{"formula": "Pm₂TbYN₄", "sg": "No. 10", "xc": "r²SCAN", "energy separation between the two highest valence bands [eV]": 0.00}
{"formula": "OsOF₄", "sg": "No. 14", "xc": "r²SCAN+rVV10", "energy separation between the two highest valence bands [eV]": 0.00}
{"formula": "Ruddlesden–Popper Li₂SrTa₂O₇", "sg": "No. 139", "xc": "r²SCAN", "energy separation between the two highest valence bands [eV]": 0.00}
{"formula": "Pr₄O₄S₃", "sg": "No. 38", "xc": "r²SCAN", "energy separation between the two highest valence bands [eV]": 0.26}